Simulation summary

a Ga dangling bond (backed by three N) with added OH near the interface of HfO2 on GaN(0001), 0.7 Å into the GaN from interface 1, the Ga face, (0001), of GaN against HfO2
functional: HSE06
remark: one site in one model; the site was built around H, so may be tight; a lower structure may be missing; the passivant also bonds to other atoms; its depth differs with its charge; not checked against measurements
OH-radical binding energy (bound if >0), q = 0 before and after binding: 4.80 eV
OH removal energy to a free OH radical with EF at the GaN valence-band maximum: 1.92 eV
binding energy (positive if bound) relative to a free OH radical, Fermi level at mid-gap of GaN: 3.52 eV
OH removal energy to a free OH radical with EF at the GaN conduction-band minimum: 4.80 eV

N vacancy with added OH near the interface of Al2O3 on GaN(0001), d = 1.5 Å into GaN, interface 1: Ga-polar GaN(0001)/Al₂O₃
functional: HSE06
remark: one site in one model; the defect moves or rebonds away from this site; includes a wider rearrangement of the stack; a lower state of another sort isn't counted; the passivant doesn't stay bonded at the defect; not checked against measurements
OH removal energy to a free OH radical with EF at the GaN valence-band maximum: 2.00 eV

Ge dangling bond (backed by two Si and one Ge) with added OH near the interface of SiO2 on relaxed Si0.5Ge0.5(001), 0.5 Å from interface 2 on the Si₀.₅Ge₀.₅ side
functional: HISS
remark: one site in one model; the site was built around H, so may be tight; a lower structure may be missing; not checked against measurements
OH-radical binding energy (bound if >0), q = 0 before and after binding: 3.78 eV
OH removal energy to a free OH radical with EF at the Si₀.₅Ge₀.₅ valence-band maximum: 3.78 eV
binding energy (positive if bound) relative to a free OH radical, Fermi level at mid-gap of Si₀.₅Ge₀.₅: 3.63 eV
OH removal energy to a free OH radical with EF at the Si₀.₅Ge₀.₅ conduction-band minimum: 3.04 eV

regular Si-Si bond with added OH near the interface of SiO2 on Si0.75Ge0.25(001) strained to Si, 1.6 Å from interface 1 on the Si₀.₇₅Ge₀.₂₅ side
functional: r²SCAN
remark: one site in one model; a lower structure may be missing; its depth differs with its charge; not checked against measurements
OH-radical binding energy (bound if >0), q = 0 before and after binding: 2.48 eV

Ga dangling bond (backed by two As and one O) with added OH near the interface of Al2O3 on cation-terminated In0.5Ga0.5As(001), 0.3 Å inside In₀.₅Ga₀.₅As from interface 2, where its bottom cation-terminated (001) surface meets Al₂O₃
functional: HSE06
remark: one site in one model; the site was built around H, so may be tight; a lower structure may be missing; the passivant also bonds to other atoms; not checked against measurements
OH-radical binding energy (bound if >0), q = 0 before and after binding: 4.32 eV
OH removal energy to a free OH radical with EF at the In₀.₅Ga₀.₅As valence-band maximum: 3.15 eV
binding energy (positive if bound) relative to a free OH radical, Fermi level at mid-gap of In₀.₅Ga₀.₅As: 3.41 eV
OH removal energy to a free OH radical with EF at the In₀.₅Ga₀.₅As conduction-band minimum: 3.67 eV